First-principles data

In5N4P [R3m] by HSE06 hybrid DFT => electronic density of states near the Fermi level (within about 0.2 eV) 0.058 states/eV per atom
AlGaNi3V [P4mm] by DFT (PBEsol) => E_f -0.4 eV atom⁻¹
C2SnTa4Te [P-6m2] by DFT-LDA => electronic density of states near the Fermi level (within about 0.2 eV) 0.441 states/eV per atom
TaNiGe [Pnma] by TPSS => electronic density of states near the Fermi level (within about 0.4 eV) 0.552 states/eV per atom
LaRuSn [P4/nmm] by r2SCAN meta-GGA => V/N 25 Å^3/atom
Mg3Zn3S2Se4 [Cm] by MACE-MPA-0 (machine-learned potential) => G_Hill 20.16 GPa, Hill Young's modulus E_H 53.65 GPa, Poisson's ratio (Hill) 0.330, longitudinal wave velocity of the polycrystalline aggregate 4.632 km/s, v_t (polycrystal) 2.331 km/s, Debye temperature Θ_D from the average sound velocity 269.0 K
Bi3Se3O2 [I4/mmm] by vdW-DF (remark: doubtful: it includes the strain energy of another functional's geometry) => E_f -0.6 eV atom⁻¹
Si3TaTi2 [Cmmm] by DFT (PBEsol) => E_f -0.5 eV atom⁻¹
Al8Ni3Rh3Ru2 [P4/mmm] by HSE06 hybrid DFT => V/N 13 Å^3/atom
Ga2S3 [I41md], +1% uniaxial strain along [001] by r2SCAN meta-GGA => m_e* 0.31 m0
CrRh3 [Pmmn] by r2SCAN meta-GGA (remark: doubtful: it includes the strain energy of another functional's geometry) => E_f 0.0 eV atom⁻¹
C2Cr3Ga [P63/mmc] by HISS => electronic density of states near the Fermi level (within about 0.4 eV) 0.174 states/eV per atom, electron spin polarization in an energy window around E_F 57.07 %, largest on-site spin moment 2.845 μB
CaCu5-type Co5Gd by MACE-MPA-0 (machine-learned potential) (remark: not the ground state) => E_f -0.1 eV atom⁻¹
O12Sc6Te [R-3] by PBE0 => strong optical absorption onset E_onset at 10 μm⁻¹ 7.105 eV, 589 nm reflectivity 10.39 %, index of refraction n for 589 nm light 1.951, imaginary part of the refractive index at 589 nm 0.000, index of refraction n for 193 nm light 2.448, imaginary part of the refractive index at 193 nm 0.073
HfO4Pb2 [I4/mmm] by SevenNet-0 (machine-learned potential) => V/N 16 Å^3/atom
Br6Cs2InNa [Fm-3m] by HSE06 hybrid DFT => theoretical smallest valence-to-conduction band gap at the same k-point 3.113 eV
Co2Fe4Pd [I4mm], +0.8% biaxial strain in the (110) plane by r2SCAN meta-GGA => unit cell dimension a 2.848 angstrom, lattice parameter c 21.05 angstrom, theoretical density 8.713 g/cm^3, average nearest-neighbour interatomic distance 2.462 angstrom, distance from iron to the closest atom in its first coordination shell 2.408 angstrom, longest center-to-vertex distance in the Fe coordination polyhedron 2.939 angstrom
Co2Mn4Pd3 [C2/m] by PBEsol+DMFT => long-time d-shell moment in the paramagnet (maximum over sites) 3.604 μB, maximum equal-time d-shell moment 3.750 μB
Cl5Cs3Mn [I4/mcm] by PBEsol+SOC => largest on-site spin moment 4.316 μB, largest magnitude of the atomic orbital moment μ_L 0.003 μB
Ag3Pt [Pm-3m] by WC (remark: doubtful: the k-mesh, or the interpolation on it, may be too coarse) => electronic density of states near the Fermi level (within about 0.2 eV) 0.293 states/eV per atom, mean Fermi velocity ⟨v_F⟩ 8.276 10⁵ m/s
Mo2PtSe2Te4 [P-6m2], -2% biaxial strain in the (0001) plane by r²SCAN+rVV10 => unit cell dimension a 3.486 angstrom, lattice parameter c 21.16 angstrom, theoretical density 7.869 g/cm^3, average nearest-neighbour interatomic distance 2.655 angstrom, distance from tellurium to the closest atom in its first coordination shell 2.713 angstrom, longest center-to-vertex distance in the Te coordination polyhedron 2.714 angstrom
Au2Ba2LuScTe6 [C2/m] by HISS+SOC => theoretical band gap 0.9 eV
AlGa3N3P [R3m], -0.5% biaxial strain in the (0001) plane by SevenNet-l3i5+D3(BJ) (machine-learned potential) => V/N 13 Å^3/atom
Al2BiO8Sb [Immm] by r2SCAN meta-GGA => m_e* 0.24 m0
tetragonal tungstic oxide [P4/ncc], -0.75% uniaxial strain along [001] by r2SCAN meta-GGA (remark: doubtful) => hole effective mass (harmonic mean over directions) 1.753 m0
CdIr7 [Fm-3m] by HSE06 hybrid DFT (remark: doubtful) => electronic density of states near the Fermi level (within about 0.2 eV) 0.538 states/eV per atom
ordered Mg0.5Cd0.5Se [P4/mmm] by AM05 => electronic density of states near the Fermi level (within about 0.2 eV) 0.154 states/eV per atom, mean Fermi velocity ⟨v_F⟩ 3.293 10⁵ m/s
BeCu2SnTe4 [I-4] by PET-MAD-S 1.6 (machine-learned potential) => C44 31.63 GPa, Poisson's ratio (Hill) 0.302, longitudinal wave velocity of the polycrystalline aggregate 3.692 km/s, v_t (polycrystal) 1.968 km/s, Debye temperature Θ_D from the average sound velocity 217.8 K
Cu2Se3 [R-3m] by rMS-RPBEl => theoretical band gap 0.0 eV
NaNCO [Cm] by HSE06 hybrid DFT => m_e* 0.64 m0
B4Co3Fe4Ni [Amm2] by r2SCAN meta-GGA => theoretical band gap 0.0 eV
Nb2Ta [Fd-3m] by DFT (PBEsol) => V/N 18 Å^3/atom